Calculated properties

compound  method  remark  static dielectric constant ε⊥ of the film perpendicular to its plane
ScAlN2(010) [Pmc21]/Ir(100) [Fm-3m] stack  r2SCAN+rVV10  this method missed its lab check  9.86
Fm-3m SrF2(111) on monolayer MoS2  r2SCAN+rVV10  this method missed its lab check  6.39
SrF2(111) [Fm-3m]/WC(10-10) [P-6m2] stack  r2SCAN+rVV10  this method missed its lab check  6.39
HfO2(001) [P42/nmc]/WN(10-12) [P-6m2] stack, which rearranged  r2SCAN+rVV10  this method missed its lab check  16.3
P63/mmc BN(0001) on Fm-3m Ag(111)  r2SCAN+rVV10  this method missed its lab check  3.23
ZrO2(001) [P42/nmc]/W(100) [Im-3m] stack  r2SCAN+rVV10  this method missed its lab check  17.5
SrF2(111) [Fm-3m]/monolayer WS2 stack  r2SCAN+rVV10  this method missed its lab check  6.40
YScO3(001) [Pnma]/SrRuO3(100) [Pnma] stack  r2SCAN+rVV10  this method missed its lab check  23.8
Ca(OH)2(0001) [P-3m1]/Ni(111) [Fm-3m] stack  r2SCAN+rVV10  this method missed its lab check  4.34
P31c Si3N4(10-10) on P42/mnm IrO2(100), which rearranged  r2SCAN+rVV10  carriers leaked into the film; this method missed its lab check  7.84
SrF2(110) [Fm-3m]/FeCo(110) [Pm-3m] stack  r2SCAN+rVV10  this method missed its lab check  6.39
HfO2(111) [Fm-3m] (distorted by relaxation)/Ir(111) [Fm-3m] stack  r2SCAN+rVV10  it rests on a soft mode; this method missed its lab check  37.6
La2O3(0001) [P-3m1]/Al(100) [Fm-3m] stack  r2SCAN+rVV10  this method missed its lab check  25.3
LaOCl(001) [P4/nmm]/Ru(10-10) [P63/mmc] stack  r2SCAN+rVV10  this method missed its lab check  10.5
Pnma CaZrO3(010) on P63mc MoN(10-10)  r2SCAN+rVV10  it rests on a soft mode; this method missed its lab check  47.7
SiO2(10-10) [P3221]/Ru(0001) [P63/mmc] stack  r2SCAN+rVV10  this method missed its lab check  4.60
LaOCl(001) [P4/nmm]/NiAl(110) [Pm-3m] stack  r2SCAN+rVV10  this method missed its lab check  10.5
Pmc21 AlGaN2(010) on Im-3m W(100)  r2SCAN+rVV10  this method missed its lab check  8.76
I-42d SiO2(001) on P42/mnm MoO2(001)  r2SCAN+rVV10  this method missed its lab check  4.03
YScO3(100) [Pnma]/RuO2(100) [P42/mnm] stack  r2SCAN+rVV10  this method missed its lab check  20.2
La2Zr2O7(110) [Fd-3m]/Ti(0001) [P63/mmc] stack  r2SCAN+rVV10  this method missed its lab check  28.5
LaOBr(001) [P4/nmm]/FeCo(110) [Pm-3m] stack  r2SCAN+rVV10  this method missed its lab check  11.1
La2O3(0001) [P-3m1]/TiN(100) [Fm-3m] stack  r2SCAN+rVV10  this method missed its lab check  25.5
LaOCl(001) [P4/nmm]/Ti(10-10) [P63/mmc] stack  r2SCAN+rVV10  this method missed its lab check  10.5
GeO2(10-10) [P3121]/monolayer MoSe2 stack  r2SCAN+rVV10  this method missed its lab check  6.47
ZrSiO4(100) [I41/amd]/TaC(100) [Fm-3m] stack  r2SCAN+rVV10  this method missed its lab check  12.4
CaF2(111) [Fm-3m]/Ti(0001) [P63/mmc] stack  r2SCAN+rVV10  this method missed its lab check  6.90
Pca21 HfO2(100) on Im-3m W(100)  r2SCAN+rVV10  this method missed its lab check  18.5
P3121 GeO2(10-10) on P63/mmc Ru(10-11)  r2SCAN+rVV10  this method missed its lab check  6.44
BaZrO3(100) [Pm-3m]/Ru(10-10) [P63/mmc] stack  r2SCAN+rVV10  it rests on a soft mode; this method missed its lab check  49.1
Si2N2O(010) [Cmc21]/Ni(111) [Fm-3m] stack  r2SCAN+rVV10  this method missed its lab check  6.14
MgO(100) [Fm-3m]/TiC(100) [Fm-3m] stack  r2SCAN+rVV10  this method missed its lab check  9.79